DFT results

## hexagonal RbBeP in P-6m2, cell parameters taken from RbBeAs
PET-OMAD-S (machine-learned potential) results
remark: without LO-TO splitting
highest zone-center phonon frequency: 497 cm-1

## tetragonal RuIrNi2Si8 in P4/mmm
BLYP results
density of states within about 0.4 eV of the Fermi level: 0.317 states/eV per atom

## Ga4BAs5 in I-4m2
DFT-r2SCAN results
volume: 20.8 Å³/atom

## hexagonal Ti6Ga2C in P-62m
DFT-r2SCAN results
volume: 14.7 Å³/atom

## rhombohedral Pb3Sb2S4Te2 in R-3m
BEEF-vdW results
hole mass (harmonic mean over directions): 0.204 m_e

## tetragonal ordered CuGa0.5Al0.5S2 in I-4
DFT-PBEsol results
formation energy: -0.73 eV/atom

## hexagonal Zr5CN4 in P-6m2
TM results
density of states within about 0.2 eV of the Fermi level: 0.647 states/eV per atom

## monoclinic MoWReS5Te in Cm
LAK results
remark: doubtful: it includes the strain energy of another functional's geometry
energy of mixing from Mo2ReS5Te and W2ReS5Te in the Cm structure: -8.018 meV/atom